Calculated properties

Within r2SCAN+U, CaVO2 (I41/amd) is found to have a density of 4.34 g/cm^3 and a signed distance to the hull of all other phases (positive above) of 64 meV per atom.
Sc<sub>2</sub>ReSi<sub>2</sub> (#12) was studied in r²SCAN, where its bulk modulus B equals 128 GPa.
CuPt<sub>2</sub>Se<sub>4</sub> (#227) was studied in HSE06, where its calculated electronic band gap equals 0.00 eV.
Within r²SCAN, Sc<sub>5</sub>PS<sub>4</sub> (#71) is found to have an E<sub>form</sub> of -2.06 eV per atom.
InTa<sub>2</sub>Se<sub>4</sub> (#187) was studied in r²SCAN, where its spin polarization P of the electric current (P < 0 for minority spin) equals 0.00 %, its smallest principal value of the plasma frequency tensor equals 0.32 eV, its highest Drude plasma frequency along any direction equals 2.60 eV, its resistivity–MFP product equals 37.1 10⁻¹⁶ Ω m², its best-axis resistivity scaling figure of merit ρ<sub>0</sub> × λ equals 24.9 10⁻¹⁶ Ω m² and its √⟨v_F²⟩ equals 3.35 10⁵ m/s.
CaMgBi (#129) was studied in r2SCAN+rVV10 (remark: the magnetic order is undecided), where its maximum on-site magnetic moment equals 0.19 μ_B, its μ_0M_s equals 0.12 T and its absolute spin polarisation at the Fermi level equals 37 %.
GeTe<sub>2</sub> (#14) was studied in HSE06, with r2SCAN's spin-orbit correction, where its calculated photodiode band gap equals 1.06 eV.
Ni<sub>5</sub>SnAs<sub>2</sub> (#139) was studied in r2SCAN+rVV10, where its average volume per atom equals 15.1 Å³/atom.